OsPt₅ (Cmmm, #65) | LDA | DOS within ~0.2 eV of E_F: 1.329 states/eV per atom
MoGaN₂ (P3m1, #156) | LAK | DOS within ~0.2 eV of E_F: 0.586 states/eV per atom | average band velocity magnitude at E_F: 2.948 10⁵ m/s
L21 TiCu₂Al, biaxially strained by +2% in the (110) plane | r2SCAN | DOS within ~0.2 eV of E_F: 0.411 states/eV per atom | average band velocity magnitude at E_F: 5.171 10⁵ m/s | E_strain: 9.214 meV/atom | mean in-plane stress (negative in compression): 5.345 GPa
Fe2PtPd (P4/mmm), +2.4% biaxial strain in the (001) plane | vdW-DF | DOS within ~0.2 eV of E_F: 0.791 states/eV per atom | average band velocity magnitude at E_F: 3.762 10⁵ m/s | spin polarization around the Fermi energy: -65.79 % | largest atomic spin magnetic moment: 2.988 Bohr magnetons
beta-zirconium monosilicide | r2SCAN | DOS within ~0.2 eV of E_F: 0.271 states/eV per atom
TiHfGaAl (Pmmm, #47), using the TiNbGaAl cell parameters | WC | DOS within ~0.2 eV of E_F: 0.675 states/eV per atom | average band velocity magnitude at E_F: 4.654 10⁵ m/s
A15 V₃Ge, -1% [001] uniaxial strain | WC | DOS within ~0.2 eV of E_F: 1.511 states/eV per atom
Cu₂SiSe₃ (Imm2, #44) | AM05 | DOS within ~0.2 eV of E_F: 0.101 states/eV per atom
AgCuSb (F-43m), -1.5% biaxial strain in the (001) plane | r2SCAN | DOS within ~0.2 eV of E_F: 0.331 states/eV per atom | average band velocity magnitude at E_F: 10.04 10⁵ m/s | E_strain: 1.994 meV/atom | mean in-plane stress (negative in compression): -1.335 GPa
NbCu2 (I4/mmm) | HSE06 | DOS within ~0.2 eV of E_F: 0.606 states/eV per atom | isotropic shear modulus μ (Hill approximation): 46.11 GPa | E_VRH: 125.5 GPa | stiffness matrix element C11: 213.8 GPa | stiffness matrix element C12: 125.9 GPa | stiffness matrix element C13: 121.3 GPa
LaYRuPd (F4̄3m, #216) | rVV10 | DOS within ~0.2 eV of E_F: 0.583 states/eV per atom | average band velocity magnitude at E_F: 3.563 10⁵ m/s
PtAg₈ (I4/mmm, #139) | r2SCAN | DOS within ~0.2 eV of E_F: 0.247 states/eV per atom
MoSi2-type Au₂Al, under uniaxial strain of +1.6% in the [110] direction, other dimensions fixed | r2SCAN+D3(BJ)-ATM | DOS within ~0.2 eV of E_F: 0.229 states/eV per atom | average band velocity magnitude at E_F: 12.21 10⁵ m/s | E_strain: 2.540 meV/atom | applied uniaxial stress (σ > 0 for tension): 3.012 GPa
TaVGa₂ (Amm2, #38), biaxially strained by +0.8% in the (001) plane | r2SCAN+SOC | DOS within ~0.2 eV of E_F: 0.315 states/eV per atom | average band velocity magnitude at E_F: 3.336 10⁵ m/s | E_strain: 1.592 meV/atom | mean in-plane stress (negative in compression): 2.099 GPa
NbCoGe (P4/nmm, #129) | BEEF-vdW | DOS within ~0.2 eV of E_F: 0.462 states/eV per atom
cubic perovskite BaMoO3 (Pm-3m), -3% uniaxial strain along [111], other dimensions held | r2SCAN | DOS within ~0.2 eV of E_F: 0.363 states/eV per atom | E_strain: 12.38 meV/atom | applied uniaxial stress (σ > 0 for tension): -10.36 GPa
Mo₂AlC MAX phase | r2SCAN+SOC | DOS within ~0.2 eV of E_F: 0.461 states/eV per atom
Ru₂RhAl₃ (Cmmm, #65) | r2SCAN | DOS within ~0.2 eV of E_F: 0.604 states/eV per atom
Mg₂RuCd (Imm2, #44), using the Mg₂RuIn cell parameters | SCAN | DOS within ~0.2 eV of E_F: 0.520 states/eV per atom | average band velocity magnitude at E_F: 4.683 10⁵ m/s
NiPtCuAl (Pmmm, #47) | LDA (VWN) | DOS within ~0.2 eV of E_F: 0.267 states/eV per atom
ZnRhCuSi (F-43m) | HSE06 | DOS within ~0.2 eV of E_F: 0.311 states/eV per atom | average band velocity magnitude at E_F: 9.809 10⁵ m/s
Hf₄AuGeC₂ (P6̄m2, #187) | r2SCAN (remark: doubtful: the average over energy may be far from the value at the Fermi level itself, and can even change the other way) | DOS within ~0.2 eV of E_F: 0.429 states/eV per atom
NbMoS3Se (P3m1), +1.5% uniaxial strain along [11-20], other dimensions held | HSE06+D3(BJ) | DOS within ~0.2 eV of E_F: 0.370 states/eV per atom | E_strain: 2.778 meV/atom | applied uniaxial stress (σ > 0 for tension): 3.162 GPa
VRuCo2 (P4/mmm) | LDA | DOS within ~0.2 eV of E_F: 0.959 states/eV per atom | average band velocity magnitude at E_F: 3.425 10⁵ m/s
WH (P63/mmc), -4.5% biaxial strain in the (0001) plane, other dimensions held | HISS+SOC | DOS within ~0.2 eV of E_F: 0.235 states/eV per atom | average band velocity magnitude at E_F: 4.950 10⁵ m/s | E_strain: 97.39 meV/atom | mean in-plane stress (negative in compression): -44.85 GPa
Hf₂InN (P6₃/mmc, #194), biaxially strained by +3% in the (112̄0) plane | MS-B86bl | DOS within ~0.2 eV of E_F: 0.364 states/eV per atom | E_strain: 26.16 meV/atom | mean in-plane stress (negative in compression): 8.229 GPa
Nb₂TiSiC₄ (P3m1, #156), under uniaxial strain of +2.4% in the [112̄0] direction, other dimensions fixed | r2SCAN | DOS within ~0.2 eV of E_F: 0.429 states/eV per atom | E_strain: 6.488 meV/atom | applied uniaxial stress (σ > 0 for tension): 6.532 GPa
MgIr₃ (Imm2, #44) | vdW-DF-cx | DOS within ~0.2 eV of E_F: 0.477 states/eV per atom | average band velocity magnitude at E_F: 5.474 10⁵ m/s
YFe2GeSi (I4mm) | r2SCAN (remark: doubtful: it relaxed to a cell whose proportions differ from the given one's by over 8%) | DOS within ~0.2 eV of E_F: 0.298 states/eV per atom | spin polarization around the Fermi energy: 6.37 % | largest atomic spin magnetic moment: 2.710 Bohr magnetons
TaTiSi₄ (C2/m, #12) | r2SCAN | DOS within ~0.2 eV of E_F: 0.453 states/eV per atom | unscreened plasma energy averaged over polarisation directions: 5.473 eV | mean ρ_0 × λ over crystal directions: 10.88 10⁻¹⁶ Ω m²
Ca₄CuZn (P4/mmm, #123), using the Ca₄AuZn cell parameters | r2SCAN | DOS within ~0.2 eV of E_F: 0.912 states/eV per atom | unscreened plasma energy averaged over polarisation directions: 4.385 eV | basal-plane Drude plasma energy ħω_p: 4.251 eV | intraband plasma energy for polarisation parallel to the c axis: 4.640 eV | mean ρ_0 × λ over crystal directions: 14.71 10⁻¹⁶ Ω m² | in-plane ρ_0 × λ (⊥ c): 15.21 10⁻¹⁶ Ω m²
1T-palladium ditelluride | r2SCAN+D3(BJ) | DOS within ~0.2 eV of E_F: 0.455 states/eV per atom | average band velocity magnitude at E_F: 7.230 10⁵ m/s